Computed values

Within r²SCAN, the interstitial-substitutional O-P pair (P on the Al site) in cubic Al (Fm-3m) (108-site supercell, pair separation 3.18 Å, 2 common host neighbors, O coordinated by 4 Al) is found to have a change in the relaxation volume on pairing of 1.2 Å³, a largest displacement of a host atom of 0.17 Å, a Bader charge of O of -1.85 e, a shortest O-Al distance of 1.86 Å, a Bader charge of P of -1.96 e and a shortest P-Al distance of 2.57 Å.

Within r²SCAN, the Al-Si complex formed by replacing two Cu atoms with one Al and one Si in cubic Cu (Fm-3m) (3.61 Å pair in a 108-site cell, parent sites 3.57 Å apart, 4 host atoms common to both first shells) is found to have a change in the relaxation volume on pairing of -0.2 Å³, a largest displacement of a host atom of 0.03 Å, a Bader charge of Al of 1.75 e, a shortest Al-Cu distance of 2.53 Å, a displacement of Al off the lattice site of 0.02 Å and a Bader charge of Si of 0.11 e.